Computed values

Calculations on ordered Ga0.25Al0.75N in P-43m, no. 215 with DFT-LDA yield a hole effective mass mh* harmonically averaged over directions of 0.637 m_0.
Calculations on ordered Ga0.5Al0.5N in P3m1, no. 156 (+3% isotropic strain within the (0001) plane) with GLLB-SC yield a hole effective mass mh* harmonically averaged over directions of 0.664 m_0.